Ga3AlP4 [P-43m], tin atom occupying an aluminum lattice site (Sn_Al), ordered alloy by DD-RSH-CAM (remark: a further charge may be stable; this method missed its lab check) => upper limit of the stable charge-state range 1 e, lower end of the stable charge-state range 0.00 e
luzonite Ga3AlAs4 [P-43m], silver interstitial defect (Ag_i), ordered alloy by DD-RSH-CAM (remark: a lower state may be missing; this method missed its lab check) => upper limit of the stable charge-state range 1 e